Calculated properties

formula & space group & system & theory & remark & result \\
\hline
hexagonal Na3Sb & - & +1.5% biaxial strain in the (0001) plane & PET-OMAD-S (machine-learned potential) & - & lowest q = 0 optical phonon frequency ν_opt (minus sign if imaginary) 43.76 cm-1 \\
Mo4SSe7 & P3m1 & - & GFN1-xTB (tight binding) & doubtful: it relaxed to a cell whose proportions differ from the given one's by over 8% & CBM effective mass 0.89 mₑ \\